a free-standing (010) film of 5 cation layers cut from polar orthorhombic (Pmn21) HfO2, indexed on a 3.4 × 5.1 × 3.8 Å cell, bare by r2SCAN+rVV10 (remark: not checked against measurements) -> surface formation energy (mean of both faces) 1.9 J/m², energy with respect to the bulk monoclinic (P21/c) phase 715.7 meV per cation, total energy of the corresponding bulk phase relative to the bulk m-phase (P21/c) 109.9 meV per cation, size of the vacuum-level shift from one face to the other 0.66 eV